Relaxed structures from a DFT study of N on O's site near the interface of Al2O3 on Al0.25Ga0.75N(0001)

They can include metastable forms and reference structures, such as a clean host or a free molecule. Learned potentials proposed many of the starting structures, and made any amorphous part.

A periodic cell (Al71Ga56H4N76O78, charge +3), relaxed in r2SCAN:
285
Lattice="11.4785 0 0 -0.4415 11.47 0 -0.3357 -0.4538 23.5157" pbc="T T T"
N 3.481 0.868 0.027
N 5.554 3.169 0.029
N 2.506 3.993 0.136
N 7.811 5.478 0.064
N 0.788 10.064 0.065
N 0.341 1.667 0.203
N 8.704 2.388 0.163
N 10.927 4.776 0.162
N 4.687 6.278 0.203
N 6.901 8.578 0.187
N 6.523 0.152 0.32
N 1.716 7.066 0.293
N 10.015 7.829 0.34
N 3.935 9.313 0.266
N 9.099 10.904 0.342
Al 5.162 1.443 0.74
Ga 2.166 2.165 0.735
Ga 7.33 3.703 0.706
Ga 10.459 2.98 0.777
Ga 4.299 4.454 0.782
Ga 1.205 5.245 0.837
Ga 9.542 5.988 0.835
Ga 6.514 6.754 0.792
Ga 2.552 10.608 0.776
Ga 10.945 11.324 0.813
Al 8.268 0.706 0.893
Al 3.465 7.561 0.863
Ga 0.334 8.333 0.868
Ga 8.645 9.079 0.919
Al 5.653 9.826 0.872
N 5.163 1.387 2.676
N 2.144 2.16 2.705
N 10.504 2.957 2.721
N 7.384 3.719 2.693
N 4.305 4.482 2.733
N 6.508 6.789 2.742
N 3.387 7.549 2.745
N 2.542 10.659 2.729
N 8.23 0.675 2.767
N 1.227 5.295 2.779
N 9.594 6.004 2.778
N 0.381 8.295 2.803
N 8.711 9.081 2.829
N 5.651 9.884 2.754
N 10.941 11.361 2.753
Al 6.494 0.176 3.343
Al 3.436 0.925 3.338
Ga 5.627 3.185 3.327
Ga 2.538 3.965 3.35
Ga 0.359 1.687 3.358
Ga 8.722 2.466 3.359
Ga 10.937 4.736 3.386
Ga 7.815 5.494 3.367
Ga 4.741 6.274 3.363
Al 1.672 7.037 3.385
Ga 10.058 7.799 3.389
Ga 6.939 8.57 3.413
Ga 3.861 9.355 3.351
Ga 0.799 10.105 3.399
Ga 9.155 10.885 3.391
N 6.52 0.174 5.244
N 3.408 0.895 5.257
N 0.317 1.72 5.319
N 8.781 2.473 5.318
N 5.645 3.212 5.286
N 2.545 3.973 5.304
N 10.926 4.702 5.349
N 7.808 5.541 5.322
N 4.794 6.309 5.325
N 1.663 7.031 5.284
N 10.036 7.835 5.343
N 3.84 9.381 5.303
N 0.828 10.122 5.348
N 9.173 10.838 5.345
N 6.989 8.557 5.367
Ga 11.391 -0.084 5.944
Ga 8.285 0.677 5.912
Ga 5.18 1.427 5.896
Ga 2.105 2.19 5.939
Al 10.504 2.953 5.939
Ga 7.416 3.729 5.912
Ga 4.319 4.498 5.889
Ga 1.223 5.249 5.941
Ga 9.605 6.022 5.909
Al 6.531 6.803 5.912
Ga 3.427 7.579 5.91
Ga 0.35 8.324 5.931
Al 8.737 9.087 5.918
Ga 5.632 9.865 5.905
Al 2.556 10.63 5.915
N 4.278 4.489 7.842
N 6.544 6.809 7.813
N 8.769 9.108 7.824
N 2.586 10.612 7.82
N -0.044 -0.044 7.91
N 8.295 0.706 7.877
N 5.182 1.45 7.853
N 2.08 2.235 7.932
N 10.506 2.905 7.86
N 7.453 3.705 7.876
N 1.258 5.222 7.932
N 9.628 6.015 7.865
N 3.433 7.624 7.873
N 0.363 8.319 7.895
N 5.594 9.874 7.862
Al 8.755 2.444 8.447
Ga 5.648 3.237 8.429
Ga 7.856 5.521 8.447
Ga 4.755 6.295 8.382
Ga 6.979 8.632 8.411
Ga 6.519 0.19 8.482
Ga 3.423 0.924 8.486
Al 0.351 1.696 8.507
Al 2.58 3.979 8.478
Ga 10.918 4.716 8.472
Ga 1.686 7.041 8.491
Ga 10.068 7.8 8.464
Al 3.868 9.379 8.457
Ga 0.828 10.112 8.5
Ga 9.209 10.902 8.472
N 8.782 2.457 10.341
N 4.76 6.276 10.31
N 5.644 3.282 10.381
N 2.654 4.009 10.429
N 7.838 5.552 10.437
N 10.084 7.774 10.441
N 6.979 8.714 10.366
N 3.874 9.411 10.367
N 9.248 10.915 10.438
N 6.486 0.198 10.451
N 3.417 0.898 10.474
N 0.343 1.706 10.467
N 10.871 4.693 10.47
N 1.693 7.011 10.499
N 0.882 10.082 10.478
Ga 6.49 6.877 10.843
Ga 7.445 3.719 10.919
Ga 1.207 5.194 10.919
Ga 3.499 7.597 10.937
Ga 8.798 9.145 10.938
Ga 5.177 1.516 11.001
Ga 2.133 2.224 10.997
Al 10.463 2.913 10.997
Al 4.413 4.562 10.967
Ga 0.372 8.304 11.049
Al 5.615 9.911 10.972
Ga -0.021 -0.135 11.126
Ga 8.289 0.684 11.066
Ga 9.573 6.026 11.09
Al 2.588 10.614 11.098
H 8.27 0.668 12.605
O 6.466 7.34 12.627
O 4.805 4.745 12.738
O 5.352 9.897 12.727
O 4.88 2.039 12.848
O 10.461 2.881 12.821
O 7.477 3.472 12.795
O 0.88 5.022 12.817
O 3.804 7.462 12.77
O 9.14 8.974 12.824
O 2.638 10.821 12.906
O 1.997 2.426 12.968
O 0.32 8.033 12.969
O -0.192 10.861 12.971
O 8.972 6.252 13.209
Al 8.003 7.745 13.297
Al 0.581 3.376 13.556
Al 5.817 3.418 13.619
Al 1.009 6.566 13.655
Al 5.241 8.294 13.654
Al 8.88 2.9 13.804
Al 4.07 6.006 13.758
Al 10.72 9.347 13.834
Al 4.213 10.752 13.832
Al 3.467 2.167 13.944
Al 1.668 -0.221 14.171
O 8.777 1.311 14.641
O 2.479 6.13 14.581
O 7.067 8.505 14.684
O 5.594 0.424 14.811
O 4.257 3.524 14.868
Al 9.105 5.762 14.925
O 5.148 6.787 14.87
O 4.258 9.308 14.874
O 3.154 0.733 14.981
O 0.493 0.883 15.043
O 9.533 4.053 15.013
O 6.888 2.96 15.088
N -0.222 6.318 15.098
O 0.778 9.751 15.117
O 9.55 10.144 15.09
Al 10.235 0.427 15.24
O 0.686 3.462 15.303
O 10.26 7.368 15.257
Al 7.112 1.078 15.424
O 7.448 5.704 15.647
Al 8.047 9.55 15.801
Al 6.518 7.225 15.979
Al 10.961 4.494 16.207
Al 2.304 6.359 16.316
Al 4.535 0.773 16.361
Al 7.243 4.067 16.435
O 0.503 6.117 16.374
O 7.283 10.989 16.38
Al 0.553 1.922 16.583
Al 4.217 3.86 16.622
Al 4.002 9.023 16.572
O 2.427 8.087 16.677
O 10.334 1.213 16.792
O 8.101 8.095 16.82
Al 0.967 9.229 16.788
O 9.651 5.676 16.947
O 6.191 1.369 17.011
O 3.776 2.25 17.158
O 3.083 5.112 17.236
Al 9.718 7.451 17.159
O 5.327 7.935 17.185
O 5.765 4.387 17.35
O 3.945 10.671 17.275
O 10.84 8.797 17.41
O -0.244 3.369 17.539
O 8.469 3.627 17.642
Al 7.144 0.259 17.92
O 1.48 1.313 18.012
Al 9.588 2.298 17.961
O 1.57 9.834 18.376
O 8.466 1.062 18.647
Al 9.022 5.165 18.638
Al 3.242 2.223 18.862
Al 5.05 7.569 18.925
O 9.701 7.156 18.966
Al 10.268 9.235 19.106
O 5.871 10.69 19.07
Al 1.509 -0.078 19.152
O 2.052 3.591 19.192
Al 5.782 4.54 19.221
O 1.573 6.557 19.189
O 3.714 8.713 19.168
O 8.644 10.006 19.183
Al 4.054 10.561 19.224
Al 2.833 5.227 19.257
O 4.545 5.92 19.26
O -0.649 10.933 19.257
Al 0.233 3.357 19.364
O 3.374 0.515 19.479
O 10.513 2.055 19.493
O 10.627 4.852 19.457
Al 1.926 8.365 19.513
Al 9.81 0.375 19.606
O 4.717 3.15 19.578
O 7.48 5.082 19.571
Al 7.076 9.598 19.74
Al -0.226 6.57 19.779
O 6.486 7.991 19.769
O 0.132 8.423 20.009
O 1.584 -0.382 21.044
O 6.692 2.015 21.212
O 0.504 3.528 21.226
O 2.961 5.066 21.163
O 3.962 10.498 21.175
O 9.242 0.506 21.307
O 2.068 8.529 21.329
O 3.34 2.189 21.441
O 5.734 4.686 21.351
Al 5.179 2.81 21.474
O 8.914 3.761 21.474
O 10.78 6.253 21.496
O 7.197 9.656 21.498
Al 3.163 0.354 21.585
Al 7.556 5.024 21.564
O 7.986 6.816 21.596
O 4.803 7.544 21.567
O 9.971 9.172 21.585
Al 0.484 9.482 21.656
Al 8.302 2.027 21.794
Al 2.194 3.553 21.783
Al 10.562 4.435 21.803
Al 6.599 7.97 21.767
Al 4.405 5.814 21.865
Al 3.664 8.904 21.93
Al 9.585 7.442 22.039
Al 8.709 10.373 22.05
H -0.003 1.193 22.697
H 6.218 -0.323 22.81
H 1.351 6.628 22.788

A periodic cell (Al71Ga56H4N76O78, charge +1), relaxed in r2SCAN:
285
Lattice="11.4785 0 0 -0.4415 11.47 0 -0.3357 -0.4538 23.5157" pbc="T T T"
N 3.499 0.882 0.021
N 5.58 3.174 0.047
N 2.533 3.995 0.131
N 10.953 4.793 0.111
N 7.843 5.488 0.082
N 0.808 10.088 0.059
N 0.36 1.68 0.198
N 8.725 2.394 0.159
N 4.713 6.29 0.216
N 6.928 8.585 0.193
N 6.542 0.161 0.322
N 1.742 7.08 0.28
N 10.045 7.84 0.321
N 3.965 9.331 0.27
N 9.119 10.913 0.339
Al 5.179 1.453 0.733
Ga 2.184 2.173 0.725
Ga 10.48 3.005 0.746
Ga 7.351 3.711 0.699
Ga 4.324 4.462 0.773
Ga 1.222 5.254 0.803
Ga 9.578 5.998 0.809
Ga 6.54 6.761 0.791
Ga 0.358 8.35 0.846
Ga 2.571 10.62 0.761
Ga 10.963 11.336 0.804
Al 8.289 0.715 0.885
Al 3.49 7.575 0.851
Ga 8.674 9.083 0.902
Al 5.679 9.834 0.871
N 5.171 1.391 2.677
N 2.152 2.167 2.702
N 10.515 2.968 2.704
N 7.395 3.724 2.695
N 4.313 4.489 2.732
N 6.52 6.797 2.745
N 3.396 7.559 2.738
N 2.552 10.668 2.724
N 10.95 11.371 2.75
N 8.24 0.682 2.764
N 1.237 5.303 2.758
N 9.61 6.013 2.765
N 0.393 8.306 2.791
N 8.725 9.088 2.821
N 5.664 9.892 2.756
Al 6.502 0.184 3.341
Al 3.442 0.931 3.335
Ga 0.365 1.698 3.349
Ga 8.736 2.474 3.349
Ga 5.634 3.192 3.319
Ga 2.544 3.975 3.337
Ga 3.869 9.364 3.344
Ga 10.949 4.745 3.373
Ga 7.83 5.501 3.356
Ga 4.748 6.282 3.353
Al 1.679 7.044 3.37
Ga 10.071 7.805 3.377
Ga 6.952 8.578 3.406
Ga 0.808 10.114 3.391
Ga 9.165 10.891 3.385
N 6.518 0.179 5.243
N 3.403 0.899 5.256
N 0.312 1.725 5.313
N 8.781 2.477 5.313
N 5.639 3.215 5.28
N 2.538 3.977 5.295
N 10.924 4.706 5.338
N 7.807 5.547 5.314
N 4.789 6.314 5.315
N 1.66 7.035 5.271
N 10.034 7.84 5.333
N 3.837 9.387 5.299
N 0.825 10.127 5.342
N 9.172 10.842 5.342
N 6.987 8.564 5.361
Ga 11.388 -0.079 5.947
Ga 8.283 0.68 5.913
Ga 5.174 1.431 5.895
Ga 2.098 2.195 5.938
Al 10.502 2.959 5.937
Ga 7.41 3.733 5.902
Ga 4.312 4.505 5.883
Ga 1.218 5.254 5.939
Ga 9.604 6.027 5.905
Al 6.524 6.808 5.902
Ga 3.421 7.583 5.905
Ga 0.347 8.328 5.927
Al 8.735 9.09 5.917
Ga 5.628 9.869 5.907
Al 2.551 10.633 5.917
N 4.257 4.494 7.832
N 6.523 6.814 7.797
N 8.755 9.109 7.819
N 2.57 10.611 7.822
N -0.058 -0.043 7.913
N 8.281 0.707 7.878
N 5.162 1.449 7.851
N 2.061 2.236 7.929
N 10.493 2.909 7.855
N 7.431 3.703 7.861
N 1.242 5.225 7.923
N 9.614 6.018 7.855
N 3.417 7.626 7.864
N 0.35 8.32 7.885
N 5.578 9.876 7.862
Al 8.739 2.452 8.44
Ga 5.622 3.241 8.427
Ga 7.834 5.524 8.434
Ga 4.737 6.3 8.388
Ga 6.965 8.63 8.416
Ga 6.499 0.191 8.49
Ga 3.4 0.924 8.494
Al 0.331 1.698 8.521
Al 2.56 3.981 8.483
Ga 10.902 4.724 8.487
Ga 1.67 7.044 8.499
Ga 10.057 7.801 8.475
Al 3.849 9.374 8.466
Ga 0.81 10.106 8.515
Ga 9.195 10.898 8.48
N 8.759 2.471 10.326
N 4.731 6.279 10.31
N 5.597 3.281 10.372
N 2.626 4.002 10.42
N 7.796 5.547 10.392
N 10.065 7.776 10.434
N 6.956 8.712 10.362
N 3.847 9.401 10.372
N 9.221 10.909 10.443
N 6.458 0.198 10.461
N 3.381 0.894 10.474
N 0.307 1.703 10.482
N 10.845 4.704 10.474
N 1.669 7.01 10.486
N 0.854 10.069 10.487
Ga 7.4 3.725 10.897
Ga 1.189 5.197 10.94
Ga 6.464 6.871 10.858
Ga 8.269 0.696 11.046
Ga 5.137 1.518 11.015
Ga 2.099 2.226 11.022
Al 10.434 2.93 11.011
Al 4.374 4.57 10.984
Ga 3.465 7.585 10.976
Ga 8.776 9.134 10.96
Al 5.589 9.9 10.983
Ga 9.52 6.034 11.11
Ga 0.35 8.283 11.096
Al 2.559 10.607 11.109
Ga -0.048 -0.151 11.156
H 8.286 0.743 12.584
O 6.428 7.36 12.628
O 7.375 3.416 12.748
O 4.732 4.763 12.746
O 5.307 9.874 12.726
O 4.797 2.034 12.846
O 10.393 2.914 12.839
O 0.954 4.971 12.806
O 3.743 7.424 12.803
O 9.104 8.955 12.829
O 2.604 10.819 12.908
O 1.935 2.4 12.982
O 8.862 6.215 12.97
O 0.308 7.99 12.996
O -0.225 10.811 12.983
Al 7.969 7.73 13.328
Al 0.53 3.378 13.593
Al 5.735 3.413 13.617
Al 8.758 2.786 13.746
Al 5.193 8.254 13.671
Al 3.947 5.978 13.846
Al 0.849 6.467 13.771
Al 4.172 10.723 13.836
Al 10.697 9.273 13.886
Al 3.403 2.17 13.971
Al 1.622 -0.225 14.187
O 8.708 1.223 14.622
Al 9.132 5.635 14.65
O 2.362 6.131 14.71
O 7.038 8.514 14.698
O 5.549 0.386 14.813
O 4.174 3.57 14.842
N 10.911 6.036 14.83
O 5.109 6.77 14.884
O 4.223 9.287 14.87
O 3.109 0.731 14.999
O 0.445 0.934 14.995
O 9.086 3.919 15.036
O 6.739 2.883 15.065
O 0.777 9.752 15.133
O 9.538 10.129 15.1
Al 10.203 0.413 15.243
O 10.106 7.336 15.172
O 0.602 3.543 15.332
Al 7.059 1.045 15.434
O 7.5 5.78 15.469
Al 8.049 9.516 15.833
Al 6.537 7.205 15.97
Al 7.501 4.084 16.223
Al 4.524 0.752 16.368
Al -0.297 4.841 16.403
O 7.28 10.96 16.396
Al 2.235 6.319 16.497
Al 0.502 2.004 16.552
Al 4.346 3.885 16.598
Al 4.013 8.996 16.571
O 2.467 8.085 16.722
O 10.32 1.232 16.773
Al 0.994 9.185 16.796
O 8.101 8.081 16.858
O 6.177 1.314 17.029
O 9.609 5.63 17.042
O 3.833 2.277 17.125
Al 9.763 7.398 17.083
O 5.938 4.422 17.23
O 0.676 6.078 17.157
O 5.354 7.936 17.191
O 3.254 5.119 17.294
O 10.837 8.816 17.345
O 3.96 10.65 17.277
O -0.256 3.406 17.562
O 8.44 3.579 17.694
Al 7.173 0.248 17.929
O 1.489 1.34 17.956
Al 9.61 2.308 17.963
O 1.613 9.841 18.375
O 8.497 1.046 18.656
Al 9.032 5.09 18.653
Al 3.277 2.247 18.812
Al 5.096 7.572 18.927
O 9.789 7.231 18.968
Al 10.289 9.181 19.048
Al 1.52 -0.06 19.101
Al 5.875 4.534 19.07
O 5.896 10.687 19.084
O 2.098 3.59 19.205
O 3.771 8.725 19.217
O 8.677 10.005 19.215
Al 4.077 10.571 19.206
O -0.623 10.911 19.216
Al 0.271 3.346 19.348
Al 2.932 5.217 19.272
O 4.659 5.914 19.296
O 3.4 0.541 19.447
O 1.74 6.578 19.433
O 10.553 2.035 19.494
O 4.78 3.188 19.527
Al 9.847 0.354 19.593
O 10.622 4.826 19.559
O 7.509 5.084 19.606
Al 1.985 8.382 19.552
Al -0.132 6.577 19.71
Al 7.105 9.603 19.746
O 6.522 7.996 19.793
O 0.19 8.459 19.997
O 1.597 -0.329 21.025
O 6.71 1.993 21.22
O 0.55 3.503 21.226
O 3.055 5.016 21.186
O 3.997 10.536 21.177
O 9.28 0.511 21.308
O 3.41 2.197 21.435
Al 5.221 2.845 21.44
O 5.782 4.669 21.436
O 2.099 8.609 21.368
O 8.929 3.757 21.482
O 10.856 6.291 21.476
O 7.223 9.664 21.512
Al 3.19 0.375 21.559
Al 7.578 5.026 21.562
O 8.025 6.818 21.609
O 4.836 7.554 21.596
O 10.014 9.189 21.602
Al 0.502 9.519 21.624
Al 10.598 4.463 21.704
Al 8.327 2.027 21.78
Al 2.239 3.541 21.768
Al 6.635 7.971 21.762
Al 4.465 5.811 21.868
Al 3.707 8.935 21.927
Al 9.64 7.448 22.004
Al 8.742 10.378 22.04
H 0.022 1.204 22.691
H 6.236 -0.311 22.811
H 1.37 6.648 22.775

A periodic cell (Al71Ga56H4N76O78, charge +3), relaxed in r2SCAN:
285
Lattice="11.4785 0 0 -0.4415 11.47 0 -0.3357 -0.4538 23.5157" pbc="T T T"
N 3.478 0.875 0.025
N 5.558 3.168 0.04
N 2.511 3.991 0.13
N 7.816 5.481 0.079
N 0.785 10.074 0.071
N 0.339 1.672 0.215
N 8.706 2.391 0.176
N 10.931 4.782 0.16
N 4.688 6.277 0.215
N 6.898 8.583 0.199
N 6.523 0.156 0.332
N 1.717 7.07 0.296
N 10.017 7.836 0.347
N 3.932 9.319 0.269
N 9.095 10.909 0.343
Al 5.16 1.445 0.741
Ga 2.165 2.169 0.734
Ga 7.332 3.707 0.711
Ga 10.459 2.99 0.781
Ga 4.302 4.454 0.783
Ga 1.209 5.247 0.831
Ga 9.547 5.994 0.835
Ga 6.516 6.756 0.795
Ga 2.549 10.613 0.774
Ga 10.939 11.327 0.817
Al 8.269 0.71 0.901
Al 3.467 7.564 0.864
Ga 0.336 8.339 0.868
Ga 8.644 9.085 0.92
Al 5.649 9.83 0.877
N 5.164 1.389 2.688
N 2.145 2.164 2.711
N 10.504 2.962 2.733
N 7.387 3.72 2.708
N 4.306 4.484 2.74
N 6.51 6.793 2.749
N 3.388 7.553 2.75
N 2.542 10.664 2.734
N 8.232 0.679 2.784
N 1.232 5.298 2.779
N 9.599 6.009 2.784
N 0.384 8.3 2.808
N 8.713 9.088 2.838
N 5.651 9.89 2.766
N 10.938 11.365 2.765
Al 3.434 0.928 3.342
Ga 5.628 3.19 3.331
Al 6.495 0.18 3.354
Ga 0.36 1.692 3.36
Ga 8.725 2.47 3.371
Ga 2.54 3.97 3.353
Ga 10.942 4.744 3.389
Ga 7.82 5.5 3.368
Ga 4.742 6.279 3.363
Al 1.674 7.041 3.388
Ga 10.061 7.804 3.391
Ga 6.941 8.573 3.413
Ga 3.858 9.358 3.353
Ga 0.8 10.108 3.402
Ga 9.155 10.888 3.405
N 6.526 0.18 5.27
N 3.407 0.897 5.266
N 0.32 1.723 5.328
N 8.784 2.475 5.35
N 5.646 3.218 5.296
N 2.547 3.977 5.312
N 7.813 5.547 5.326
N 4.797 6.314 5.327
N 1.667 7.036 5.291
N 10.039 7.84 5.348
N 3.84 9.384 5.311
N 10.93 4.708 5.355
N 6.991 8.56 5.372
N 0.828 10.125 5.356
N 9.172 10.843 5.377
Ga 8.289 0.682 5.93
Ga 5.173 1.437 5.894
Ga 2.105 2.196 5.945
Al 10.517 2.963 5.944
Ga 7.414 3.745 5.916
Ga 4.32 4.511 5.894
Ga 1.227 5.257 5.95
Ga 9.609 6.028 5.917
Al 6.532 6.806 5.915
Ga 3.431 7.579 5.92
Ga 0.351 8.326 5.941
Al 8.737 9.08 5.928
Ga 5.632 9.858 5.902
Al 2.555 10.631 5.923
Ga -0.076 -0.079 5.951
N 4.284 4.501 7.848
N 6.549 6.815 7.814
N 8.767 9.095 7.841
N 2.584 10.612 7.832
N -0.034 -0.041 7.93
N 5.171 1.459 7.862
N 2.077 2.237 7.942
N 10.521 2.917 7.869
N 7.452 3.724 7.887
N 1.266 5.231 7.94
N 9.632 6.019 7.867
N 3.446 7.623 7.885
N 0.364 8.321 7.904
N 5.593 9.869 7.865
N 8.301 0.714 7.969
Ga 6.47 0.176 8.441
Al 8.775 2.503 8.417
Ga 5.644 3.252 8.432
Ga 4.774 6.302 8.415
Ga 6.972 8.619 8.439
Ga 3.407 0.925 8.497
Al 0.354 1.702 8.534
Al 2.587 3.983 8.483
Ga 10.927 4.739 8.495
Ga 7.864 5.548 8.475
Ga 1.695 7.052 8.507
Ga 10.078 7.788 8.503
Al 3.865 9.376 8.467
Ga 0.832 10.101 8.527
Ga 9.248 10.857 8.451
N 4.8 6.283 10.345
N 8.8 2.499 10.361
N 5.642 3.284 10.383
N 2.672 4.001 10.419
N 7.857 5.565 10.447
N 6.959 8.716 10.382
N 3.882 9.426 10.371
N 6.484 0.205 10.485
N 3.413 0.892 10.482
N 0.337 1.702 10.504
N 10.884 4.71 10.473
N 1.714 7.029 10.505
N 10.08 7.773 10.46
N 0.869 10.074 10.504
N 9.245 10.9 10.488
Ga 8.297 0.695 10.567
Ga 7.423 3.764 10.914
Ga 1.234 5.205 10.903
Ga 5.155 1.533 11.008
Ga 2.139 2.232 11.024
Al 10.498 2.954 11.034
Al 4.413 4.571 10.986
Ga 6.529 6.882 10.962
Ga 3.522 7.606 10.955
Ga 8.763 9.098 10.996
Al 5.611 9.897 11.008
Ga 0.364 8.284 11.11
Al 2.581 10.602 11.104
Ga -0.006 -0.147 11.19
Ga 9.584 6.03 11.21
O 6.656 7.348 12.734
O 4.883 2.002 12.841
O 7.435 3.445 12.773
O 4.79 4.731 12.766
O 0.99 4.982 12.757
O 3.947 7.511 12.753
O 9.088 9.012 12.825
O 5.379 9.939 12.755
O 10.455 2.963 12.861
O 2.608 10.771 12.904
O 2.015 2.404 12.986
O 0.278 7.961 13
O -0.254 10.823 13.025
O 9.14 6.143 13.111
H 8.705 0.552 13.461
Al 0.63 3.421 13.58
Al 5.794 3.389 13.628
Al 8.185 7.697 13.573
Al 4.101 6.066 13.748
Al 0.954 6.474 13.719
Al 5.365 8.32 13.711
Al 8.845 3.056 13.818
Al 10.613 9.223 13.931
Al 4.175 10.725 13.859
Al 3.476 2.095 13.965
O 8.829 1.155 14.209
Al 1.21 11.126 14.188
O 2.523 6.135 14.553
O 5.569 0.417 14.816
O 6.945 8.599 14.768
O 4.372 3.394 14.896
O 5.168 6.775 14.896
O 4.227 9.291 14.879
O 3.17 0.637 14.975
N -0.142 5.935 15.042
Al 9.377 5.898 14.954
O 0.571 0.772 15.128
O 7.088 2.865 15.086
O 9.444 4.046 15.131
O 9.404 7.75 15.074
O 0.724 9.632 15.112
O 9.493 10.227 15.092
Al 10.333 0.416 15.191
O 0.737 3.328 15.324
Al 7.007 1.063 15.515
O 7.523 5.792 15.575
Al 8.038 9.537 15.836
Al 6.501 7.248 16.031
Al 11.048 4.484 16.189
Al 2.319 6.297 16.3
Al 4.47 0.728 16.401
Al 7.441 4.163 16.35
O 0.559 6.064 16.423
O 7.331 11.085 16.357
O 10.189 1.43 16.57
Al 0.562 1.931 16.571
Al 4.301 3.825 16.636
Al 3.962 8.981 16.568
O 2.415 8.032 16.689
Al 0.931 9.12 16.783
O 9.651 5.77 16.949
O 6.116 1.329 17.066
Al 9.529 7.533 17.076
O 7.88 8.225 17.054
O 3.748 2.236 17.169
O 3.155 5.075 17.228
O 5.244 7.893 17.212
O 5.882 4.363 17.281
O 10.762 8.777 17.349
O 3.92 10.626 17.293
O -0.211 3.382 17.556
O 8.505 3.698 17.697
Al 7.156 0.265 17.95
O 1.436 1.27 17.982
Al 9.598 2.354 17.958
O 1.537 9.786 18.351
O 8.496 1.082 18.623
Al 9.04 5.25 18.642
Al 3.282 2.227 18.894
Al 5.029 7.553 18.945
O 9.664 7.189 18.974
Al 1.497 -0.106 19.113
Al 10.244 9.204 19.072
O 5.879 10.671 19.067
O 2.075 3.572 19.208
Al 5.837 4.534 19.153
Al 2.853 5.215 19.247
O 1.584 6.542 19.206
O 3.7 8.704 19.224
O 8.642 10.029 19.211
Al 4.057 10.541 19.23
O -0.661 10.913 19.212
O 4.573 5.888 19.26
Al 0.246 3.368 19.362
O 3.369 0.499 19.46
O 10.541 2.044 19.469
O 10.629 4.865 19.47
Al 1.915 8.35 19.519
Al 9.819 0.376 19.605
O 4.769 3.15 19.552
O 7.491 5.112 19.595
Al 7.079 9.564 19.725
Al -0.237 6.582 19.758
O 6.462 7.973 19.799
O 0.118 8.42 19.991
O 1.573 -0.383 21.025
O 6.7 1.994 21.222
O 0.507 3.529 21.226
O 2.976 5.057 21.163
O 3.957 10.501 21.183
O 9.257 0.517 21.311
O 2.043 8.53 21.343
O 3.359 2.189 21.413
O 5.744 4.671 21.389
Al 5.203 2.82 21.47
O 8.916 3.761 21.485
O 10.781 6.265 21.494
O 7.198 9.653 21.494
Al 3.155 0.351 21.572
Al 7.557 5.032 21.56
O 7.983 6.823 21.619
O 4.791 7.535 21.589
O 9.98 9.18 21.603
Al 0.468 9.487 21.651
Al 8.31 2.03 21.802
Al 2.201 3.551 21.771
Al 10.565 4.447 21.79
Al 6.591 7.972 21.772
Al 4.415 5.801 21.872
Al 3.649 8.899 21.925
Al 9.586 7.448 22.041
Al 8.706 10.378 22.043
H -0.009 1.198 22.709
H 6.221 -0.319 22.821
H 1.351 6.637 22.791
